Calculated properties

r2SCAN+rVV10 run on Li4CuHgGe2 (No. 115) finished: density = 6.28 g/cm³, ΔE vs. competing phases = 5 meV/atom, atomisation energy per atom = 2.76 eV/atom, density of states at the Fermi energy = 0.21 per eV per atom